Simulation summary

Compound & Space group & System & Method & Remark & Result \\
\hline
β-Si3N4 & No. 176 & Si_{N}, N site with Si coordination number 3 and average bond distance 1.73 Å, supercell moment 1 μB for charge 0, 0 μB for charge -1, metastable atomic arrangement for charge -1 & HSE06 + one-dimensional multiphonon theory & one charge is never the lowest (negative U); depends on where the coupling is taken; such values missed their lab check badly, and real capture can be far faster & σn (direct multiphonon, 300 K, q = 0) 6.6e-19 cm²; σn (direct multiphonon, 150 K, q = 0) 7.4e-19 cm²; σn (direct multiphonon, 450 K, q = 0) 8.1e-19 cm²; electron capture coefficient Cn at room temperature by direct multiphonon capture, initial charge state 0 9.1e-12 cm³/s; thermal activation energy of σn near 300 K, electron capture at q = 0 0.01 eV \\
gaseous Ni(EtCp)2⁻ & - & doublet, rearranged, anion of: bis(ethylcyclopentadienyl)nickel & ωB97X-D3(BJ) & - & q_Hirshfeld(Ni) 0.14 e; Hirshfeld spin population ρ_spin(Ni) 0.89 \\
tetragonal ZrO2 & - & Ce_{Zr} & HSE06 & less sure for a partly filled d or f shell; the carriers may be the host's own; a charge may not be stable; the host's gap may be too narrow; not checked against measurements & (+2/0) defect level above the top of the valence band 1.30 eV; (+2/0) defect level below the bottom of the conduction band 4.44 eV \\
atomic H adsorbed on Rh(111) precovered with 1.9 (EtCp) per nm² & - & 1.57 nm² cell & optB88-vdW//rev-vdW-DF2 & the same calculation in rev-vdW-DF2 missed its lab check on clean surfaces & formation energy w.r.t. H2 gas -0.42 eV \\
CN overlayer on Ru(10-15) & - & in-plane cell area 1.35 nm² & rev-vdW-DF2 & - & surface work function at 0.7 adsorbates/nm² 4.96 eV; adsorbate Bader charge, averaged over the adlayer, at 0.7 adsorbates/nm² -0.95 e; surface work function at 3.0 adsorbates/nm² 5.26 eV; adsorbate Bader charge, averaged over the adlayer, at 3.0 adsorbates/nm² -0.95 e; surface work function at 5.9 adsorbates/nm² 5.55 eV; adsorbate Bader charge, averaged over the adlayer, at 5.9 adsorbates/nm² -0.86 e \\
porous organosilicate glass (SiCOH) with two methyl groups to three Si (modelled as Si27C18O45H54) & - & reaction Si-O + HF → Si-F + H-O of one molecule with one Si-O bond, lowest found in a search over such bonds & r2SCAN+rVV10 & barely checked against measurements; the glass is a bond-switching model; probably about 0.2 eV too low, to judge by coupled cluster on molecules & saddle-point energy (isolated molecule + pristine glass taken as zero) 0.61 eV \\
reaction SiH4* + Cl* → SiH3* + HCl* on Mo(110) precovered with 8.9 Cl per nm² & - & in-plane cell area 1.12 nm² & RPBE//rev-vdW-DF2 & an adsorbed state may be short-lived; it may split as it lands; a lower path, on which other bonds change too, may exist; only an estimate, as no saddle converged & reaction barrier referenced to the separately adsorbed reactants 2.55 eV \\
rearranged form of fluorinated rutile TiO2(110), with terminal F and bridging F, after replacing 1.7 O per nm² by 2 F each & - & reaction O(surface) + 2 HF(g) → 2 F(surface) + H2O(g), 1.15 nm² cell & HSE06//r2SCAN+rVV10 & not checked against measurements; a rebuilt layer, which a real surface needn't reach; sensitive to the slab's thickness & ΔEr averaged over coverage from 0 to this value -0.93 eV; average reaction energy from 0.9 per nm² to this coverage -0.97 eV \\